DFT results

Calculations on tetragonal Ni₉ScZn₂ (space group #123) with DFT-r2SCAN yield a spectral extent of optical hyperbolicity of 0.00 eV and a mean imaginary dielectric constant ε₂ due to interband transitions at wavelengths of 800 to 2500 nm of 52.

With DFT-r2SCAN, we obtain for orthorhombic Au₃Ca₈Pd₂ (space group #65) a spectral extent of optical hyperbolicity of 0.00 eV and a mean imaginary dielectric constant ε₂ due to interband transitions at wavelengths of 800 to 2500 nm of 41.

Calculations on hexagonal Ni₃Ta₂Zn (space group #194) with DFT-r2SCAN yield a spectral extent of optical hyperbolicity of 0.00 eV and a mean imaginary dielectric constant ε₂ due to interband transitions at wavelengths of 800 to 2500 nm of 62.

With DFT-r2SCAN, we obtain for tetragonal InNb₃Ta₂ (space group #123) a spectral extent of optical hyperbolicity of 0.00 eV and a mean imaginary dielectric constant ε₂ due to interband transitions at wavelengths of 800 to 2500 nm of 51.

With DFT-r2SCAN, we obtain for monoclinic Ca₂Cu₂Mg (space group #15) a spectral extent of optical hyperbolicity of 0.00 eV and a mean imaginary dielectric constant ε₂ due to interband transitions at wavelengths of 800 to 2500 nm of 41.

With DFT-r2SCAN, we obtain for tetragonal Al₉CuSc₂ (space group #123) a spectral extent of optical hyperbolicity of 0.00 eV and a mean imaginary dielectric constant ε₂ due to interband transitions at wavelengths of 800 to 2500 nm of 53.

Calculations on Au3In2Si (space group Cmcm) with DFT-r2SCAN yield a spectral extent of optical hyperbolicity of 0.00 eV and a mean imaginary dielectric constant ε₂ due to interband transitions at wavelengths of 800 to 2500 nm of 57.

With DFT-r2SCAN, we obtain for α-CeAl3 (space group P63/mmc) a spectral extent of optical hyperbolicity of 0.00 eV and a mean imaginary dielectric constant ε₂ due to interband transitions at wavelengths of 800 to 2500 nm of 42.